InGaZnO4 (amorphous), O atom (neighbours Ga at 1.97 Å (which has 4 O), Zn at 2.04 Å (4 O), Zn at 2.09 Å (4 O), In at 2.17 Å (4 O); 3.3 Å from the defect) at an O vacancy holding one H (charge 0; as H on metal; the missing O was bonded to 2 In, 1 Ga and 1 Zn; nearest metals Ga at 2.1 Å, In at 2.2 Å, Zn at 2.3 Å, In at 2.3 Å and Zn at 3.3 Å) by LAK on r2SCAN geometries (remark: not checked against measurements; a learned potential made the glass; the structure isn't a minimum in HSE06; it may ionize in a larger cell; this form is never the stable one in HSE06) → isotropic hyperfine interaction constant of the ¹⁷O nucleus -52.3 MHz, ¹⁷O hyperfine tensor eigenvalue closest to zero -43.4 MHz, intermediate-magnitude ¹⁷O A-tensor principal component -43.7 MHz, ¹⁷O hyperfine coupling Azz (largest-magnitude principal value) -69.8 MHz